Computed values

B2GP-PLYP-D3(BJ)//ωB97X-D3(BJ) run on gas-phase ion-pair formation e⁻ + TiCpMe3 → TiMe3⁺ + Cp⁻ + e⁻ (remark: not checked against measurements) finished: thermodynamic energy threshold E_thr at 0 K = 9.05 eV
r2SCAN+rVV10 run on Sr/Si co-substituted wurtzite AlN with cation-site fractions of 12.5% Sr and 12.5% Si, single-domain, fully relaxed Al36Sr6Si6N48 supercell, one special quasi-random structure (remark: not checked against measurements) finished: elastic stiffness constant C11 = 306 GPa, elastic stiffness constant C12 = 131 GPa, elastic stiffness constant C13 = 101 GPa, elastic stiffness constant C33 = 324 GPa, elastic stiffness constant C44 = 91 GPa
LDA on r2SCAN geometries run on Mg (space group P63/mmc), slip by 1/3[2-1-10] on the (0001) plane (remark: not checked against measurements) finished: unstable stacking fault energy γ_usf with in-plane relaxation also allowed = 97.8 mJ/m²
transition-state theory on ωB97M-V//PBE0-D3(BJ) run on gas-phase reaction TaF4(OtBu) → TaF4(OH) + Me2C=CH2 (remark: not checked against measurements) finished: log10 of the first-order rate coefficient at the high-pressure limit, in s⁻¹, at 200 °C = -2.2, log10 of the first-order rate coefficient at the high-pressure limit, in s⁻¹, at 300 °C = 0.7, log10 of the first-order rate coefficient at the high-pressure limit, in s⁻¹, at 400 °C = 2.7